First-principles data

KH$_2$ClF$_6$ (P$\bar{1}$) | hybrid DFT (HSE06) | computed minimum direct energy gap 5.69 eV | mass density 2.05 g/cc
CsHfF$_5$ (P4/mmm) | r2SCAN, of the electrons alone, at long wavelengths | real part of the refractive index 1.412 | birefringence δ 0.003
Heusler TiMnCo$_2$ | DFT-PBEsol | minimum eigenvalue of the electron-phonon resistivity tensor ρ$_e$-ph at 300 K 13.96 μΩ-cm | mean current spin polarization ⟨P⟩ (e-ph scattering only) -24 % | magnitude of the mean phonon-limited current spin polarization 24 % | maximum current spin polarization in any direction (electron–phonon scattering only) 24 %
gurimite (Ba$_3$V$_2$O$_8$) | r2SCAN, of the electrons alone, at long wavelengths | real part of the refractive index 1.918 | birefringence δ 0.011